Computed values

crystal	space group	system	theory	remark	ionisation energy [eV]	experiment
Li2CaSiO4	I-42m	(100) surface, 10.0 Å film	BLYP+D3(BJ)	-	6.60	-
(0 0 1) orthorhombic LaScO3 surface	#62	thickness t = 8.5 Å	GGA-PBEsol	-	5.68	-
(1 1 0) rock-salt MgO surface	-	thickness t = 6.0 Å	HSE06@PBE	-	6.05	MgO (Fm-3m): ionisation energy 6.7 eV (MIES)
(1 0 0) tetragonal HfO2 surface	-	thickness t = 19.7 Å	vdW-DF-cx	-	5.73	-
(1 1 0) LaSO surface	#64	thickness t = 5.4 Å	GGA-PBEsol	-	3.99	-
GeSb2SeTe3	R3m	sheet, 1 layer	HSEsol	doubtful	4.57	-
(0001) beta-Si3N4 surface	-	thickness t = 5.8 Å	GGA-PBEsol	-	6.24	-
(0 1 0) CuInSeS surface	#9	thickness t = 11.9 Å	r2SCAN meta-GGA	-	5.13	-